Compound	Symmetry	Case	Method	Remark	Isotropic hyperfine coupling constant a_iso for ¹¹⁵In [MHz]	Axial hyperfine parameter b for indium-115 (with A∥ = a + 2b) [MHz]
bixbyite indium sesquioxide	Ia-3	Ni incorporated on the In sublattice (NiIn), charge 0, spin 1/2, on the In site with 6 O at a mean 2.18 Å, about Ci symmetry, nucleus: In with 6 O at 2.12 to 2.24 Å, 3.79 Å from the atom with the most spin, mean of 2 alike	DD-PBE0 on HSE06 geometries	the isotropic part lacks core polarization	23.0	-0.26